First-principles data

Q: What does r²SCAN give for MgPd5S [P4/mmm]?
A: The median-to-maximum ratio of the plasma frequencies along the three principal axes is 0.84, the fraction of incident solar radiation absorbed by a flat surface is 38 %, the daylight transmittance at a film thickness of 10 nm is 26 %, the plasmonic figure of merit −ε′/ε″ at 633 nm is 0.51, the reflectance at 633 nm is 65 % and the 633 nm reflectivity contrast between light polarizations is 6 points.

Q: What does r²SCAN give for ThSi2 [I41/amd]?
A: The median-to-maximum ratio of the plasma frequencies along the three principal axes is 0.84, the fraction of incident solar radiation absorbed by a flat surface is 31 %, the daylight transmittance at a film thickness of 10 nm is 28 %, the plasmonic figure of merit −ε′/ε″ at 633 nm is 0.82, the reflectance at 633 nm is 69 % and the 633 nm reflectivity contrast between light polarizations is 23 points.

Q: What does r²SCAN give for LaMg7Al5 [Imm2]?
A: The median-to-maximum ratio of the plasma frequencies along the three principal axes is 0.78, the fraction of incident solar radiation absorbed by a flat surface is 23 %, the daylight transmittance at a film thickness of 200 nm is 0.00 %, the plasmonic figure of merit −ε′/ε″ at 555 nm is 1.08, the reflectance at 555 nm is 76 % and the 555 nm reflectivity contrast between light polarizations is 4 points.

Q: What does r²SCAN give for TaNb [Pm-3m]?
A: The median-to-maximum ratio of the plasma frequencies along the three principal axes is 1, the fraction of incident solar radiation absorbed by a flat surface is 32 %, the daylight transmittance at a film thickness of 10 nm is 34 %, the plasmonic figure of merit −ε′/ε″ at 633 nm is 0.30, the reflectance at 633 nm is 50 % and the 633 nm reflectivity contrast between light polarizations is 0 points.

Q: What does r²SCAN+rVV10 give for Hg7Se2 [P-4m2]?
A: The median-to-maximum ratio of the plasma frequencies along the three principal axes is 1, the fraction of incident solar radiation absorbed by a flat surface is 44 %, the daylight transmittance at a film thickness of 10 nm is 29 %, the plasmonic figure of merit −ε′/ε″ at 633 nm is 0.06, the reflectance at 633 nm is 54 % and the 633 nm reflectivity contrast between light polarizations is 10 points.

Task: estimate the r²SCAN result for Sm11Rh4Hg9 [Cmmm].
Answer: median-to-maximum ratio of the plasma frequencies along the three principal axes 0.61, fraction of incident solar radiation absorbed by a flat surface 41 %, daylight transmittance at a film thickness of 10 nm 27 %, plasmonic figure of merit −ε′/ε″ at 633 nm 0.08, reflectance at 633 nm 53 % and 633 nm reflectivity contrast between light polarizations 5 points

Q: What does r²SCAN give for Na3IrB [P4/nmm]?
A: The median-to-maximum ratio of the plasma frequencies along the three principal axes is 1, the fraction of incident solar radiation absorbed by a flat surface is 32 %, the daylight transmittance at a film thickness of 10 nm is 74 %, the plasmonic figure of merit −ε′/ε″ at 633 nm is 1.38, the reflectance at 633 nm is 63 % and the 633 nm reflectivity contrast between light polarizations is 13 points.

Task: estimate the r²SCAN+rVV10 result for Tl3TaS2 [P-6m2].
Answer: median-to-maximum ratio of the plasma frequencies along the three principal axes 1, fraction of incident solar radiation absorbed by a flat surface 35 %, daylight transmittance at a film thickness of 10 nm 49 %, plasmonic figure of merit −ε′/ε″ at 633 nm 1.08, reflectance at 633 nm 60 % and 633 nm reflectivity contrast between light polarizations 45 points

Q: What does r²SCAN give for Rb2K4O [P21/m]?
A: The median-to-maximum ratio of the plasma frequencies along the three principal axes is 0.96, the fraction of incident solar radiation absorbed by a flat surface is 35 %, the daylight transmittance at a film thickness of 10 nm is 91 %, the plasmonic figure of merit −ε′/ε″ at 633 nm is 1.65, the reflectance at 633 nm is 58 % and the 633 nm reflectivity contrast between light polarizations is 9 points.

Task: estimate the r²SCAN result for Co2NiSi6 [P-3m1].
Answer: median-to-maximum ratio of the plasma frequencies along the three principal axes 1, fraction of incident solar radiation absorbed by a flat surface 47 %, daylight transmittance at a film thickness of 10 nm 47 %, plasmonic figure of merit −ε′/ε″ at 532 nm 0.00, reflectance at 532 nm 33 % and 532 nm reflectivity contrast between light polarizations 1 points

Task: estimate the r²SCAN result for Y2Ge3 [Immm].
Answer: median-to-maximum ratio of the plasma frequencies along the three principal axes 0.64, fraction of incident solar radiation absorbed by a flat surface 44 %, daylight transmittance at a film thickness of 10 nm 20 %, plasmonic figure of merit −ε′/ε″ at 633 nm 0.00, reflectance at 633 nm 54 % and 633 nm reflectivity contrast between light polarizations 23 points

Task: estimate the r²SCAN result for Na2PtIn [P63/mmc].
Answer: median-to-maximum ratio of the plasma frequencies along the three principal axes 1, fraction of incident solar radiation absorbed by a flat surface 32 %, daylight transmittance at a film thickness of 10 nm 53 %, plasmonic figure of merit −ε′/ε″ at 633 nm 1.49, reflectance at 633 nm 59 % and 633 nm reflectivity contrast between light polarizations 58 points

Task: estimate the r²SCAN result for TiTaRe2 [Fm-3m].
Answer: median-to-maximum ratio of the plasma frequencies along the three principal axes 1, fraction of incident solar radiation absorbed by a flat surface 42 %, daylight transmittance at a film thickness of 10 nm 23 %, plasmonic figure of merit −ε′/ε″ at 633 nm 0.00, reflectance at 633 nm 49 % and 633 nm reflectivity contrast between light polarizations 0 points

Q: What does r²SCAN give for Ca2C3 [I-43d] (remark: only rough, in a semimetal)?
A: The median-to-maximum ratio of the plasma frequencies along the three principal axes is 1.

Task: estimate the r²SCAN result for SmAl2C2 [Pnma].
Answer: median-to-maximum ratio of the plasma frequencies along the three principal axes 0.77, fraction of incident solar radiation absorbed by a flat surface 59 %, daylight transmittance at a film thickness of 200 nm 3 %, plasmonic figure of merit −ε′/ε″ at 555 nm 0.00, reflectance at 555 nm 25 % and 555 nm reflectivity contrast between light polarizations 4 points

Q: What does r²SCAN give for Zn2GaAl3 [Cmcm]?
A: The median-to-maximum ratio of the plasma frequencies along the three principal axes is 0.92, the fraction of incident solar radiation absorbed by a flat surface is 9 %, the daylight transmittance at a film thickness of 10 nm is 8 %, the plasmonic figure of merit −ε′/ε″ at 633 nm is 2.81, the reflectance at 633 nm is 92 % and the 633 nm reflectivity contrast between light polarizations is 0 points.

Q: What does r²SCAN give for Pb5Po2Te2 [P4/nmm]?
A: The median-to-maximum ratio of the plasma frequencies along the three principal axes is 1, the fraction of incident solar radiation absorbed by a flat surface is 36 %, the daylight transmittance at a film thickness of 10 nm is 8 %, the plasmonic figure of merit −ε′/ε″ at 250 nm is 0.92, the reflectance at 250 nm is 53 % and the 250 nm reflectivity contrast between light polarizations is 9 points.

Task: estimate the r²SCAN result for Sr4TlPb3 [Im-3m].
Answer: median-to-maximum ratio of the plasma frequencies along the three principal axes 1, fraction of incident solar radiation absorbed by a flat surface 29 %, daylight transmittance at a film thickness of 10 nm 58 %, plasmonic figure of merit −ε′/ε″ at 800 nm 1.76, reflectance at 800 nm 80 % and 800 nm reflectivity contrast between light polarizations 0 points

Q: What does r²SCAN give for Ca2Sc4SiSe5 [P2/m]?
A: The median-to-maximum ratio of the plasma frequencies along the three principal axes is 0.94, the fraction of incident solar radiation absorbed by a flat surface is 66 %, the daylight transmittance at a film thickness of 200 nm is 0.00 %, the plasmonic figure of merit −ε′/ε″ at 555 nm is 0.00, the reflectance at 555 nm is 25 % and the 555 nm reflectivity contrast between light polarizations is 10 points.

Task: estimate the r²SCAN+rVV10 result for Rb8HfS4 [F-43m] (remark: only rough, in a semimetal).
Answer: median-to-maximum ratio of the plasma frequencies along the three principal axes 1

Q: What does r²SCAN+rVV10 give for LiPtTe2 [P-3m1]?
A: The median-to-maximum ratio of the plasma frequencies along the three principal axes is 0.81, the fraction of incident solar radiation absorbed by a flat surface is 41 %, the daylight transmittance at a film thickness of 10 nm is 29 %, the plasmonic figure of merit −ε′/ε″ at 633 nm is 0.00, the reflectance at 633 nm is 49 % and the 633 nm reflectivity contrast between light polarizations is 12 points.

Task: estimate the r²SCAN result for Na8CaPd [Cmcm].
Answer: median-to-maximum ratio of the plasma frequencies along the three principal axes 0.88, fraction of incident solar radiation absorbed by a flat surface 13 %, daylight transmittance at a film thickness of 10 nm 75 %, plasmonic figure of merit −ε′/ε″ at 633 nm 4.98, reflectance at 633 nm 89 % and 633 nm reflectivity contrast between light polarizations 4 points

Q: What does r²SCAN give for YScTe2 [R-3m]?
A: The median-to-maximum ratio of the plasma frequencies along the three principal axes is 0.99, the fraction of incident solar radiation absorbed by a flat surface is 47 %, the daylight transmittance at a film thickness of 10 nm is 80 %, the plasmonic figure of merit −ε′/ε″ at 633 nm is 0.59, the reflectance at 633 nm is 41 % and the 633 nm reflectivity contrast between light polarizations is 7 points.

Task: estimate the r²SCAN+rVV10 result for TaC [P63/mmc].
Answer: median-to-maximum ratio of the plasma frequencies along the three principal axes 0.97, fraction of incident solar radiation absorbed by a flat surface 36 %, daylight transmittance at a film thickness of 10 nm 35 %, plasmonic figure of merit −ε′/ε″ at 633 nm 0.58, reflectance at 633 nm 62 % and 633 nm reflectivity contrast between light polarizations 10 points

Q: What does r²SCAN give for LiAl5 [Cmcm]?
A: The median-to-maximum ratio of the plasma frequencies along the three principal axes is 0.98, the fraction of incident solar radiation absorbed by a flat surface is 13 %, the daylight transmittance at a film thickness of 10 nm is 9 %, the plasmonic figure of merit −ε′/ε″ at 633 nm is 1.62, the reflectance at 633 nm is 86 % and the 633 nm reflectivity contrast between light polarizations is 8 points.

Task: estimate the r²SCAN+rVV10 result for Ca2YSi5 [Amm2].
Answer: median-to-maximum ratio of the plasma frequencies along the three principal axes 0.74, fraction of incident solar radiation absorbed by a flat surface 49 %, daylight transmittance at a film thickness of 10 nm 21 %, plasmonic figure of merit −ε′/ε″ at 633 nm 0.00, reflectance at 633 nm 52 % and 633 nm reflectivity contrast between light polarizations 6 points

Q: What does r²SCAN+rVV10 give for PrNdTe2 [P-3m1]?
A: The median-to-maximum ratio of the plasma frequencies along the three principal axes is 0.77, the fraction of incident solar radiation absorbed by a flat surface is 59 %, the plasmonic figure of merit −ε′/ε″ at 800 nm is 0.12, the reflectance at 800 nm is 46 % and the 800 nm reflectivity contrast between light polarizations is 0 points.

Task: estimate the r²SCAN result for Na4PtIn [P63/mmc].
Answer: median-to-maximum ratio of the plasma frequencies along the three principal axes 1, fraction of incident solar radiation absorbed by a flat surface 26 %, daylight transmittance at a film thickness of 10 nm 63 %, plasmonic figure of merit −ε′/ε″ at 633 nm 2.16, reflectance at 633 nm 77 % and 633 nm reflectivity contrast between light polarizations 13 points

Task: estimate the r²SCAN result for InSn [I41md].
Answer: median-to-maximum ratio of the plasma frequencies along the three principal axes 1, fraction of incident solar radiation absorbed by a flat surface 14 %, daylight transmittance at a film thickness of 10 nm 11 %, plasmonic figure of merit −ε′/ε″ at 633 nm 1.57, reflectance at 633 nm 85 % and 633 nm reflectivity contrast between light polarizations 0 points

Task: estimate the r²SCAN result for Th4CN3 [Pm-3m].
Answer: median-to-maximum ratio of the plasma frequencies along the three principal axes 1, fraction of incident solar radiation absorbed by a flat surface 45 %, daylight transmittance at a film thickness of 10 nm 68 %, plasmonic figure of merit −ε′/ε″ at 633 nm 0.37, reflectance at 633 nm 40 % and 633 nm reflectivity contrast between light polarizations 0 points

Q: What does r²SCAN give for Zr3C2Cl2 [R-3m]?
A: The median-to-maximum ratio of the plasma frequencies along the three principal axes is 1, the fraction of incident solar radiation absorbed by a flat surface is 56 %, the daylight transmittance at a film thickness of 200 nm is 0.00 %, the plasmonic figure of merit −ε′/ε″ at 555 nm is 0.00, the reflectance at 555 nm is 29 % and the 555 nm reflectivity contrast between light polarizations is 26 points.

Task: estimate the r²SCAN result for CuGa2 [Fm-3m].
Answer: median-to-maximum ratio of the plasma frequencies along the three principal axes 1, fraction of incident solar radiation absorbed by a flat surface 22 %, daylight transmittance at a film thickness of 10 nm 12 %, plasmonic figure of merit −ε′/ε″ at 633 nm 0.00, reflectance at 633 nm 51 % and 633 nm reflectivity contrast between light polarizations 0 points